{"compound": "Zr10Al6O", "space_group": "P-31m", "method": "GGA-PBE", "lattice constant a [angstrom]": 8.308, "cell parameter along the c axis [angstrom]": 5.513}
{"compound": "In2PSb", "space_group": "R3m", "system": "Si-on-P substitution, 25% Si substitution", "method": "GGA-PBEsol", "lattice constant a [angstrom]": 4.358, "cell parameter along the c axis [angstrom]": 21.82, "⟨d_NN⟩ (dopant site, 4-fold coordination) [angstrom]": 2.571, "volume change per atom [%]": 0.170}